Computed values

optB86b-vdW predicts that orthorhombic Cd2LaRh (Cmcm) (+3% uniaxial strain along [010]) has a density of states N(E) averaged over approximately EF ± 0.2 eV of 0.573 states/eV per atom. PBEsol gives orthorhombic CaInSn4 (Immm) (on the lattice of SrInSn4) a density of states N(E) averaged over approximately EF ± 0.2 eV of 0.480 states/eV per atom.